Within GFN1-xTB (tight binding), the tin germanide Sn₃Ge₅ (space group P3m1) (at 0.5 GPa) is found to have a lowest optical phonon at the zone centre (negative if imaginary) of 18.14 cm⁻¹.

SiO₂ (space group C2/c) (-0.75% uniaxial strain along [100]) was studied in DFT (PBEsol), where its mean electron mass equals 0.55 m_e. In the lab, SiO2 (amorphous) shows an electron mass of 0.5 m_e (film, tunnelling effective mass, thermally grown thin oxide, Fowler-Nordheim tunnelling).

K2LiBiCl6 (space group P4/mmm) was studied in revPBE, where its hole mass (harmonic mean over directions) equals 0.222 m_e.

Within DFT (PBEsol), the lanthanum copper silicide LaCu₂Si₂ (space group I4/mmm) (+1.5% uniaxial strain along [110]) is found to have a density of states within about 0.2 eV of the Fermi level of 0.285 states/eV per atom and an energy relative to the unstrained cell of 1.757 meV/atom.

cubic SbK₃ was studied in PBE+D4, where its lowest optical phonon at the zone centre (negative if imaginary) equals 60.71 cm⁻¹.

Within DFT (PBE), the tungsten molybdenum silicide W₂MoSi₆ (space group C222) (+1.6% biaxial strain in the (001) plane) is found to have an energy relative to the unstrained cell of 8.206 meV/atom and a mean in-plane stress, positive in tension of 5.942 GPa.

Within PET-MAD-S 1.6 (machine-learned potential), Sn₂Si₆C₇Ge (space group P3m1) (-2% biaxial strain in the (0001) plane) is found to have an energy relative to the unstrained cell of 11.71 meV/atom and a mean in-plane stress, positive in tension of -7.125 GPa.

WTaSiN (space group Pmm2) was studied in revPBE, where its energy of formation equals -0.19 eV/atom.

SrAl2TiO6 (space group R32) was studied in DFT (PBE) (remark: doubtful: it includes the strain energy of another functional's geometry), where its energy of formation equals -2.78 eV/atom.

Within DFT (PBE), Ge₄Si (space group C2/m) is found to have an energy of formation of 0.01 eV/atom.

the bismuth lead tantalum oxide BiPb₂TaO₆ (space group Fm3̄m) was studied in DFT (PBE), where its energy of formation equals -1.64 eV/atom.

half-Heusler HfPtGe (space group F-43m) was studied in PET-MAD-S 1.6 (machine-learned potential) (remark: without LO-TO splitting), where its top optical phonon equals 190 cm-1.